Formula  Symmetry  Case  Method  Remark  Result
MnPtGe  P-6m2  (11-20) surface, 10.6 Å film  HSE06 hybrid DFT  doubtful: it includes the strain energy of another functional's geometry  surface energy 1.19 J/m²
Rh3Ti  -  slab cut parallel to the (111) plane, about 13 Å thick, with Ir for the outermost Rh  r²SCAN-L  -  work function Φ 4.90 eV
Zr2Sn  I4/mmm  (001) surface, 14.3 Å film  r2SCAN meta-GGA  -  work function Φ 3.57 eV
In2Ni2Ca(100) surface  #139  8.6 Å film  v2-sregTM  -  calculated band gap Eg 0.00 eV
InPt2Pd6  #71  -  SevenNet-0 (machine-learned potential)  -  bulk modulus B0 169 GPa
GaIr2YSi  #129  Lu_Y, 1 in 8  r2SCAN meta-GGA  -  electronic density of states near the Fermi level (within about 0.4 eV) 0.436 states/eV per atom
AlPt3Y2Ge4  #115  Si_Ge (site 3 of 3), 1 in 16  r2SCAN meta-GGA  -  electronic density of states near the Fermi level (within about 0.4 eV) 0.253 states/eV per atom
ZrTeHI  R3m  sheet, 2 layers  r²SCAN+D3(BJ)  -  effective mass of electrons 1.17 m_0
Al3Ru5Ta2  #2  -  HSE06 hybrid DFT  -  electronic density of states near the Fermi level (within about 0.4 eV) 0.304 states/eV per atom
In3Pd4Hf  #139  In_Pd^×, 32-atom cell  DFT (PBEsol)  -  electronic density of states near the Fermi level (within about 0.4 eV) 0.349 states/eV per atom
HfSnPt2S8  P1  neutral S interstitial, 24-atom cell, from the pure elements  HSE06+D3(BJ)  doubtful: it includes the strain energy of another functional's geometry  defect formation energy 0.70 eV
Fe4Mn3  #139  -  PET-OMat-S (machine-learned potential)  -  elastic tensor component C44 116.9 GPa; VRH Poisson's ratio 0.309; vL (polycrystal) 5.862 km s⁻¹; polycrystalline shear wave velocity 3.081 km s⁻¹; Debye temperature from elastic constants 457.9 K
ordered W0.75Mo0.25Ru3  #25  Ru_W^× (site 1 of 3), 32-atom cell, from the pure elements  HSE06 hybrid DFT  doubtful: it includes the strain energy of another functional's geometry  defect formation energy 0.12 eV
SnGe14C  #156  V_Ge^× (site 11 of 14), 48-atom cell  HSE12s  -  electronic density of states near the Fermi level (within about 0.4 eV) 0.138 states/eV per atom
BaRu2Ge2  Fddd  (100) surface, 11.0 Å film  AM05  doubtful: it includes the strain energy of another functional's geometry  surface energy 1.44 J/m²
SnZr2HfSe8  #164  Nb_Hf, 1 in 4  r2SCAN meta-GGA  -  highest spin magnetic moment among all atomic sites 0.700 Bohr magnetons
CdLi2Sb  -  slab cut parallel to the (110) plane, about 7 Å thick, with Mg for the outermost Cd  r2SCAN meta-GGA  -  electronic density of states near the Fermi level (within about 0.2 eV) 0.337 states/eV per atom
CaIn2O4  Cmcm  neutral Ca vacancy, 28-atom cell  HSE06 hybrid DFT  -  calculated energy of the lowest unoccupied state relative to the highest occupied state 0.132 eV; net spin magnetisation per cell 2 Bohr magnetons; highest spin magnetic moment among all atomic sites 0.558 Bohr magnetons
VAgF6(100) surface  #12  7.8 Å film  r2SCAN meta-GGA  -  ionisation energy 7.80 eV
Ag2SnSiTe4  Fmm2  neutral Ag interstitial, 32-atom cell, from the pure elements  DFT-LDA  doubtful: it includes the strain energy of another functional's geometry  defect formation energy 0.77 eV
Pb2TiRuO6  Pm  -  r2SCAN meta-GGA  doubtful: the gap is so narrow that the bands may be inverted  directionally averaged hole effective mass (harmonic mean) 1.616 m_0
TaW3S4Se4  Pmm2  -  r²SCAN+D3(BJ)  -  cell length a 3.274 angstrom; unit-cell edge length b 12.68 angstrom; lattice parameter c 5.675 angstrom
Ti3Ni3GeSi2  P-62m  (10-10) surface, 21.0 Å film  HSE06 hybrid DFT  -  electronic density of states near the Fermi level (within about 0.2 eV) 0.343 states/eV per atom
MoPt7  I4/mmm  neutral Pt vacancy (next to 12 Pt), 40-atom cell, Pt-rich  OFR2  doubtful: it includes the strain energy of another functional's geometry  defect formation energy 1.18 eV